Calculated properties

Task: estimate the HSE06 hybrid DFT result for the O–Li complex (O_N–Li_Ga) in wurtzite gallium mononitride (charge 0, spin 1/2, about Cs symmetry, nucleus: Ga with 4 N at 1.92 to 1.96 Å, 1.94 Å from the atom with the most spin, mean of 2 alike).
Answer: C_Q(⁶⁹Ga) 15.7 MHz, asymmetry of the EFG tensor 0.36, integrated spin magnetization in the atom's Voronoi volume -0.006 electrons, site-projected net spin of s character (PAW sphere) -0.005 electrons, local p-channel spin population (PAW-sphere projection) -0.011 electrons and integrated d spin density inside the atomic PAW sphere 0.008 electrons